DFT results

We ran r²SCAN on Mo substituting for V in Hf2V2GeSi [P4mm] (1 in 8) and found that its density of electronic states g(E) within roughly 0.4 eV on either side of the Fermi level is 0.396 states/eV per atom.

We ran GGA-PBEsol on the point defect S_Sb in CaZn2Sb2 (calcium zinc antimonide) [#164] (1 out of 12) and found that its density of electronic states g(E) within roughly 0.4 eV on either side of the Fermi level is 0.176 states/eV per atom.

When the neutral point defect V_Rh in intermetallic YRh2 [#227] (24-atom simulation cell) is calculated with GGA-PBEsol, the density of electronic states g(E) within roughly 0.4 eV on either side of the Fermi level is 0.738 states/eV per atom.

When the neutral point defect V_Si (site 4 of 6) in Si6C5Ge [#1] (24-atom simulation cell) is calculated with GGA-PBEsol, the density of electronic states g(E) within roughly 0.4 eV on either side of the Fermi level is 0.154 states/eV per atom.

When a neutral Pd-on-Si antisite (site 2 of 2) in Pd2Si [P31m] (27-atom cell) is calculated with r²SCAN, the density of electronic states g(E) within roughly 0.4 eV on either side of the Fermi level is 0.377 states/eV per atom.

We ran GGA-PBEsol on TiVO4 (titanium vanadium oxide) [#65] and found that its density of electronic states g(E) within roughly 0.4 eV on either side of the Fermi level is 0.432 states/eV per atom, its spin polarisation near the Fermi level is 86.26 % and its maximum site-projected spin moment is 0.916 Bohr magnetons.

We ran GGA-PBE on the neutral point defect V_N (site 4 of 4) in TaMo7N8 (tantalum molybdenum nitride) [#156] (32-atom simulation cell) and found that its density of electronic states g(E) within roughly 0.4 eV on either side of the Fermi level is 0.454 states/eV per atom.

We ran WC on Ti4CN3 [#166] and found that its density of electronic states g(E) within roughly 0.4 eV on either side of the Fermi level is 0.369 states/eV per atom.